MACE-MPA-0 (machine-learned potential) gives a neutral Al-on-Si antisite defect (4-fold site) in tetragonal AlNi4Y2Si3 (P-4m2, #115) (relative to the pure elements, supercell of 30 atoms) a formation energy E_f of 0.50 eV.

r2SCAN+SOC predicts that a neutral Cd-on-Mg antisite defect (site 3 of 3) in trigonal HgCd2Mg3Te6 (P3m1, #156) (relative to the pure elements, supercell of 48 atoms) (remark: doubtful: it includes the strain energy of another functional's geometry) has a formation energy E_f of 0.98 eV.

GGA-PBEsol gives a neutral P-on-Cu antisite defect in tetragonal Cu4LaP3 (P4/mmm, #123) (relative to the pure elements, supercell of 32 atoms) a formation energy E_f of 1.44 eV.

SevenNet-l3i5 (machine-learned potential) gives a neutral vacant Mo site in cubic Fe4MoTa (F-43m, #216) (relative to the pure elements, supercell of 24 atoms) a formation energy E_f of 2.55 eV.

rVV10 predicts that a neutral Xe interstitial defect in monoclinic ZnLiCl3 (C2/m, #12) (relative to the pure elements, supercell of 30 atoms) has a formation energy E_f of 1.85 eV.

HSE06 gives a neutral Ti-on-Nb antisite defect (site 2 of 3) in monoclinic Nb3Ti4 (P2_1/m, #11) (28-atom simulation cell, Nb-rich chemical potentials) (remark: doubtful: it includes the strain energy of another functional's geometry) a formation energy E_f of -0.02 eV.

optB88-vdW predicts that a neutral H interstitial in KNa2YI6 (R3) (30-atom cell, from the pure elements) (remark: doubtful: it includes the strain energy of another functional's geometry) has a formation energy E_f of 1.79 eV.

optPBE-vdW gives a neutral vacant La site in cubic AuLaSrGe (F-43m, #216) (relative to the pure elements, supercell of 32 atoms) (remark: doubtful: it includes the strain energy of another functional's geometry) a formation energy E_f of 2.73 eV.

r²SCAN gives a neutral vacant Ni site in cubic NiNb3 (Pm-3n, #223) (32-atom simulation cell, Ni-rich chemical potentials) a formation energy E_f of 3.36 eV.

GGA-PBEsol predicts that a neutral vacant O site in tetragonal In2La4O (I4/mmm, #139) (relative to the pure elements, supercell of 35 atoms) has a formation energy E_f of 6.08 eV.

GGA-PBEsol predicts that a neutral H interstitial defect in trigonal Al3AuNiPdHf3 (P3, #143) (relative to the pure elements, supercell of 27 atoms) has a formation energy E_f of -0.07 eV.

PET-OMat-S (machine-learned potential) predicts that a neutral Si vacancy (next to 8 Mo and 2 Si) in NbVMo8Si6 (C2) (32-atom cell, from the pure elements) has a formation energy E_f of 2.35 eV.

GGA-PBEsol gives a neutral In vacancy in a sheet of InCrS3 (20-atom cell, from the pure elements) (remark: doubtful: this method may have relaxed the cell to another structure than the given one) a formation energy E_f of 2.80 eV.

HSE06 predicts that a neutral As-on-Pd antisite (12-fold site) in MgPd7As2Te2 (I4/mmm) (24-atom cell, from the pure elements) (remark: doubtful: it includes the strain energy of another functional's geometry) has a formation energy E_f of 0.54 eV.

MS-PBEl gives a neutral Si-on-C antisite defect (next to 3 Mo and 3 Ti) in hexagonal MoTi2C2Si (P6_3mc, #186) (relative to the pure elements, supercell of 48 atoms) (remark: doubtful: it includes the strain energy of another functional's geometry) a formation energy E_f of 3.15 eV.

rVV10 predicts that a neutral vacant S site (site 2 of 5) in trigonal ordered Hf0.2Ti0.8S2 (P-3m1, #164) (relative to the pure elements, supercell of 60 atoms) has a formation energy E_f of 2.73 eV.